DFT results

We ran r2SCAN+rVV10 on TcMnPb2O6 (No. 186) and found that its density is 8.63 g/cm³, its energy above competing phases is 41 meV/atom and its cohesive energy is 4.98 eV/atom.
We ran r2SCAN+U on VNbCrO6 (No. 113) and found that its net moment is 0.44 μB/atom.
When Rb2Te3 (No. 62) is calculated with r2SCAN+rVV10, the bulk modulus is 16 GPa.
When IF5 (No. 79) is calculated with r2SCAN+rVV10, the density is 4.25 g/cm³, the energy above competing phases is 5 meV/atom and the cohesive energy is 2.71 eV/atom. In experiments on IF5 (C2/c), the density is 3.75 g/cm³ (273 K).
We ran HSE06 on Zn3H2Cl4 (No. 21) and found that its theoretical band gap is 5.70 eV.
We ran r²SCAN on CuFe4P (No. 164) and found that its density is 7.69 g/cm³, its cohesive energy is 4.34 eV/atom and its states at Fermi level is 0.338 per eV per atom.
We ran r²SCAN on ordered Zr0.5Ti0.5N (No. 166) and found that its energy of formation is -1.89 eV/atom.
We ran r²SCAN on NbU2 (No. 191) and found that its net moment is 0.00 μB/atom.
We ran PBE on SiO2 (No. 190) and found that its net moment is 0.00 μB/atom.
We ran PBE on AlBe4BN2 (No. 166) and found that its volume is 7.6 Å³/atom.
We ran r2SCAN+rVV10 on CuFe3K2As4 (No. 46) and found that its energy of formation is -0.35 eV/atom.
When Rb2BrCl (R-3m) is calculated with r2SCAN+rVV10, the density is 3.17 g/cm³, the energy above competing phases is 7 meV/atom and the cohesive energy is 3.24 eV/atom.
When KSr2SbI2 (P-3m1) is calculated with r²SCAN, the net moment is 0.00 μB/atom.
We ran rev-vdW-DF2 on Ti2Cl (No. 164) and found that its volume is 18.1 Å³/atom.
We ran an optimally tuned hybrid with spin-orbit coupling on PbCs2F6 (No. 225) and found that its theoretical band gap is 8.76 eV.
We ran r2SCAN+U+rVV10 on MnKO2 (No. 26) and found that its theoretical least direct gap is 2.39 eV.
We ran HSE06 on Pb2Tl3Na3F10 (No. 12) and found that its theoretical band gap is 3.82 eV.
When AgPN2 (I-42d) is calculated with HSEsol, the net moment is 0.00 μB/atom.
When K3Sn2O4F3 (I4/mmm) is calculated with r2SCAN+rVV10, the density is 4.51 g/cm³ and the cohesive energy is 4.33 eV/atom.
We ran HSE06 on CsBr2F (No. 123) and found that its theoretical least direct gap is 3.16 eV.
We ran HSEsol on PbLi2F6 (No. 150) and found that its energy of formation is -2.48 eV/atom.
We ran r2SCAN+U on MoIBr2 (No. 63) and found that its theoretical band gap is 2.59 eV.
When BiMn2O6P (No. 62) is calculated with r2SCAN+U, the volume is 13.2 Å³/atom.
We ran r²SCAN on AlCrO3 (R-3) and found that its largest atomic moment is 2.38 μB, its magnetisation is 0.00 T and its lead of parallel spins over the best other order is -97 meV per magnetic atom.